Crystal  Symmetry  Case  Functional  Softest optical mode frequency at q = 0 (negative if unstable) [1/cm]
Cd4S2SeTe  R3m  -0.75% uniaxial strain along [1-100]  DFT-r2SCAN  23.98